First-principles data

1. tetragonal ordered Zn2Sn0.5Ge0.5O4 (#119), Al-on-Zn substitution, substituted fraction x = 1/8: SOGGA substitution energy -3.01 eV
2. monoclinic Cd6S2Se3Te (#8), P-on-Se substitution (site 2 of 3), substituted fraction x = 1/9: PET-OMat-S (machine-learned potential) substitution energy 1.57 eV
3. orthorhombic CaMg2MnSe4 (#69), As-on-Se substitution (next to 1 Ca, 4 Mg and 1 Mn), substituted fraction x = 1/16: PET-OMat-S (machine-learned potential) substitution energy 1.56 eV
4. tetragonal CrPt6Au (#123), Ni-on-Au substitution, substituted fraction x = 1/4: r²SCAN+rVV10 substitution energy -0.36 eV
5. kesterite-type copper zinc germanium sulfide, Hf-on-Cu substitution (site 1 of 2), substituted fraction x = 1/10: r²SCAN+D3(BJ) (remark: doubtful: it includes the strain energy of another functional's geometry) substitution energy 0.59 eV
6. monoclinic Pd6SnTe2 (#8), Ti-on-Sn substitution, substituted fraction x = 1/4: PET-OMat-S (machine-learned potential) substitution energy -0.36 eV
7. tetragonal BaCrS2 (#129), La-on-Ba substitution, substituted fraction x = 1/8: r²SCAN+rVV10 (remark: doubtful: it includes the strain energy of another functional's geometry) substitution energy 0.33 eV
8. θ-manganese mononitride, Cr-on-Mn substitution, substituted fraction x = 1/16: PBEsol substitution energy -0.40 eV
9. tetragonal YAu2Si2 (#139), Al-on-Si substitution, substituted fraction x = 1/10: HSE06 substitution energy -0.30 eV
10. tetragonal ordered ScP0.5As0.5 (#123), Sn-on-As substitution, substituted fraction x = 1/8: PET-MAD-S 1.6 (machine-learned potential) substitution energy 3.16 eV
11. tetragonal Y2Co4GaGe3 (#115), Si-on-Ga substitution, substituted fraction x = 1/4: HSE06 substitution energy -0.78 eV
12. tetragonal Np2Pd2In (#127), Sn-on-In substitution, substituted fraction x = 1/6: r2SCAN (remark: not the ground state; doubtful: it includes the strain energy of another functional's geometry) substitution energy -1.60 eV